Calculated properties

With HSE06 ΔSCF on r2SCAN+rVV10 geometries, we obtain for a surface Hf atom (bonded to 6 O, and to N of the adsorbate; 1.8 Å below the adsorbate-free surface's top heavy atom) beside intact adsorbed NMe3 on HfO2(-111) (monoclinic, hydroxylated, 2.3 terminal OH nm⁻² + 2.3 bridging OH nm⁻²) (coverage 0.76 per nm²) (remark: its lab check passed, but had no case like this; its calibration, in a metal, may not carry over; less sure for a transition metal in a compound) a core-level Hf 4f7/2 binding energy (from the vacuum level of the adsorbate-free surface, calibrated to one measured line) of 21.18 eV.